crystal	system	functional	remark	result
cuprite cuprous oxide	defect pair of Na replacing Cu and Mg replacing Cu, charge +1, atom: Na with 4 O at 2.23 to 2.32 Å and 5 Cu at 2.57 to 2.85 Å, part of the defect	PBEsol ΔSCF on r²SCAN geometries	such values missed their lab check, which had only other elements	ΔE_B(Na 1s) relative to Na_Cu (q = 0) 0.57 eV
rock salt magnesium oxide	defect pair of H in an interstitial position and Na replacing Mg, charge 0, atom: Na with 1 H at 1.79 Å and 6 O at 2.09 to 2.35 Å, part of the defect	r²SCAN ΔSCF	such values missed their lab check, which had only other elements	ΔE_B(Na 1s) relative to Na_Mg (q = -1) 0.90 eV; initial-state Na 1s binding-energy shift with respect to the Na_Mg defect with charge -1 0.98 eV; final-state relaxation contribution to the Na 1s BE shift (reference: Na on the Mg sublattice at charge -1) -0.08 eV
α-quartz silica	defect pair of Na in an interstitial position and Ga replacing Si, charge 0, atom: Na with 6 O at 2.16 to 2.69 Å, part of the defect	HSE06 ΔSCF on r²SCAN geometries	such values missed their lab check, which had only other elements	Na 1s core-level binding energy shift relative to interstitial Na in charge state +1 -1.26 eV